Computed values

Formula & Symmetry & Theory & Modulus of rigidity (Hill average) [GPa] & Young's modulus (Voigt–Reuss–Hill average) [GPa] & Elastic stiffness c11 [GPa] & Elastic stiffness c12 [GPa] & Elastic stiffness c13 [GPa] & Elastic stiffness c33 [GPa] \\
\hline
HgZn3SeTe3 & R3m & PET-OMat-S (machine-learned potential) & 18.25 & 47.70 & 67.34 & 27.07 & 25.37 & 80.58 \\